DFT results

Within HSE06 on r2SCAN+rVV10 geometries, the 180° domain wall on (11-20) in wurtzite MgSe (the armchair inversion boundary, at -3% biaxial strain across the polar axis) (remark: not checked against measurements) is found to have a DW energy of 105.1 mJ/m² and a domain-wall motion barrier per unit wall area of 124.0 mJ/m².
A vacancy of Si next to interstitial F in diamond cubic Si (Fd-3m) (charge +1, atom: Si with 1 F at 1.66 Å and 3 Si at 2.33 to 2.36 Å, 1.7 Å from the defect) was studied in r2SCAN ΔSCF (remark: such values missed their lab check; one k-point can split like atoms by about 0.3 eV; the frozen core may make Si's shifts 10 to 20% too large), where its ΔEB(Si 2p) relative to the perfect crystal equals 1.26 eV, its initial-state contribution to the Si 2p core-level shift relative to the perfect crystal equals 1.00 eV and its final-state contribution to the Si 2p core-level shift relative to the perfect crystal equals 0.26 eV.
Tetrakis(ethylmethylamido)hafnium adsorbed on a full inhibitor layer of 3-hexyne (bound by hexyne → C6H9* + ½ H2; 3.2 per nm²) on Ru(0001) (clean surface) (slab cell with a surface area of 1.57 nm²) was studied in r2SCAN+rVV10, where its shortest H(molecule)–H(inhibitor) distance equals 2.05 Å, its elevation of the precursor's Hf above the highest non-hydrogen atom of the undisturbed layer equals 3.3 Å and its Bader net charge of the adsorbate equals 0.01 e.
An O atom (bonded to 4 In; 2.88 Å from the defect) at an O vacancy holding one H (charge +1; as H on metal; the missing O was bonded to 3 In and 1 Ga; nearest metals Ga at 1.8 Å, In at 2.3 Å, In at 2.4 Å, In at 2.8 Å and In at 3.7 Å) in amorphous In-Ga oxide (In:Ga = 3:1) was studied in HSE06 on r2SCAN geometries (remark: such values missed their lab check; a learned potential made the glass), where its ¹⁷O quadrupolar coupling constant C_Q equals -2.71 MHz.
Interstitial copper in 4H-SiC (4H polytype, +1 charge state, free-carrier scattering neglected, directionally averaged) was studied in HSE06 (partly with r2SCAN force constants) + T-matrix and Boltzmann transport (remark: the same calculation in r2SCAN missed its lab check on dopants that give free carriers; the defect's scattering is probably a little low; from a small supercell, whose images affect the defect strongly), where its 300 K lattice thermal conductivity at a defect density of 1E17 cm-3 equals 468 W/mK, its κ_lat(300 K) at a defect concentration of 1×10¹⁸ cm⁻³ equals 441 W/mK, its phonon thermal conductivity at room temperature and a defect density of 1 × 10¹⁹ cm⁻³ equals 348 W/mK and its κ_latt(300 K) at a defect concentration of 1×10²⁰ cm⁻³ equals 192 W/mK.
Within rev-vdW-DF2, cleavage of the Co–CH₃N(CH₂)CH₂CH₂N(CH₃)CH₃ bond in adsorbed Co(CH₃N(CH₂)CH₂CH₂N(CH₃)CH₃)Cl₂, yielding CoCl₂* + CH₃N(CH₂)CH₂CH₂N(CH₃)CH₃*, on Co/Si-terminated CoSi(100) (remark: this method missed its lab check; no saddle, as the path falls straight to the products) is found to have a forward barrier on the proposed reaction coordinate, measured from the adsorbed reactant of 0.06 eV.
Within optB88-vdW//rev-vdW-DF2, the reaction 2 Sc(MeCp)3(g) + Al(N(CH3)2)3(g) → Sc2Al(s) + 6 cyclo[C(CH2)CHCHCHCH](g) + 3/2 C2H2(g) + 3 HCN(g) + 9 H2(g) (remark: this method missed its lab check, putting depositions too far uphill) is found to have a ΔE_rxn (electronic) of 24.80 eV, a thermodynamic driving force as ΔG of reaction at 200 °C, each gas at 1 bar of 10.89 eV, a thermodynamic driving force as ΔG of reaction at 300 °C, each gas at 1 bar of 8.53 eV and a thermodynamic driving force as ΔG of reaction at 400 °C, each gas at 1 bar of 6.16 eV.
BH3 adsorbed on Mo(110) precovered with 10.7 F per nm² (1.12 nm² cell) was studied in rev-vdW-DF2 (remark: the layer rearranges into a higher form than its reference, and a lower one may exist; the layer has a lower arrangement that the search missed), where its d_min(B–Mo), adsorbate B to surface Mo equals 2.32 Å, its d_min(H–Mo), adsorbate H to surface Mo equals 1.92 Å and its largest B-H bond length inside the adsorbate equals 1.32 Å.